Calculated properties

* Li2AcBS4 [I-42m]: MS0 conduction-band effective mass 0.45 mₑ
* Rh3W [Pmmn, #59]: TM (remark: doubtful: it includes the strain energy of another functional's geometry) heat of formation -0.25 eV per atom
* AlPdPt6 [P4/mmm, #123]: r2SCAN a-axis lattice constant 3.914 Å, unit cell dimension c 7.802 Å
* Sn2S3Te [Pm], Ge substituting for Sn (site 2 of 4), 1 in 8: rVV10 substitutional energy 0.85 eV
* TaNbN [P-3m1]: HSEsol density of electronic states g(E) within roughly 0.4 eV on either side of the Fermi level 0.358 states/eV per atom
* Zr3SiO8 [I-42m, #121], neutral missing Zr atom (8-fold site), 24-atom supercell: LAK cell spin magnetic moment 4 μB, max. atomic spin moment m_s 0.488 μB
* AlAuNb [I4mm, #107]: PBEsol (remark: without LO-TO splitting) highest phonon wavenumber at q = 0 (without LO–TO splitting) 322 1/cm
* Ga4Ag5 [I4/mmm, #139], (1 1 0) face, thickness t = 14.0 Å: GAM (remark: doubtful) density of electronic states g(E) within roughly 0.2 eV on either side of the Fermi level 0.307 states/eV per atom
* IrRuMgGe [F-43m, #216], neutral missing Ge atom, 32-atom supercell: r2SCAN average outward breathing displacement of the defect's nearest neighbours 0.032 Å, largest displacement of a host atom 0.055 Å
* OsSi2 [Cmce], (110) surface, 9.5 Å film: r2SCAN ⟨d_NN⟩ 2.425 Å, separation of the film's two opposite outermost atomic planes 8.056 Å, shortest interatomic contact 2.374 Å
* YTa2Ni9 [R-3m], neutral Ta vacancy, 36-atom cell, from the pure elements: r2SCAN E_f 2.47 eV
* PtHf4S10 [C2/m, #12], isolated sheet, 2-layer slab: r2SCAN+D3(BJ) E_vac − E_VBM 6.55 eV
* Ac3O4I [P4/mmm]: HSE06 calculated widest band gap in the vicinity of the Fermi level 3.976 eV, calculated highest occupied to lowest unoccupied eigenvalue gap 3.976 eV
* Ge6SSe3Te2 [P3m1, #156], Bi dopant on a Te site (site 2 of 2), on 1 of 6 sublattice sites: HSE06 (remark: doubtful: it includes the strain energy of another functional's geometry) substitutional energy 1.13 eV
* Cu2CaP2 [P4/nmm, #129], (1 0 0) face, thickness t = 7.9 Å: MACE-MPA-0 (machine-learned potential) γ_surf 0.73 J/m²
* SnRhZrLi [F-43m, #216]: optB88-vdW (remark: doubtful: it includes the strain energy of another functional's geometry) heat of formation -0.69 eV per atom